Computed values

When Ge5 S3 Se3 [Cm, monoclinic] is calculated with HSE06 hybrid DFT (remark: doubtful: it includes the strain energy of another functional's geometry), the energy of mixing from Ge5Se6 and Ge5S6 in the C2/m structure is 5.517 meV/atom.